Calculations on In2GaAlP4 in P-4m2 with HSE06 yield a theoretical smallest direct gap of 2.164 eV.

Calculations on ClGa in C2/m (shear strain of +3.6% between the [100] and [010] directions) with optPBE-vdW yield an energy relative to the unstrained cell of 1.304 meV/atom and a shear stress of 0.401 GPa.

With DSH, we obtain for Br4Cl4CsFr3 in Amm2 a theoretical smallest direct gap of 5.507 eV.

With r2SCAN, we obtain for AsGaInN in R3m (-3% isotropic strain within the (0001) plane) a volume of 18 Å³/atom.

With vdW-DF-cx, we obtain for Cs2RbIrCl6 in Fm-3m a bulk modulus of 27 GPa.

With MACE-MPA-0 (machine-learned potential), we obtain for CsCuK4O2Se in P4/mmm (uniaxial strain ∥ [001]: -0.75%) an energy relative to the unstrained cell of 0.278 meV/atom and a uniaxial stress, positive in tension of -0.409 GPa.

With r2SCAN, we obtain for As4Ca3Cu2Mg2 in P-3m1 a volume of 21 Å³/atom.

Calculations on Mo2Si4VZr in Pmm2 with r²SCAN+D3(BJ)+SOC yield a density of states within about 0.2 eV of the Fermi level of 0.565 states/eV per atom.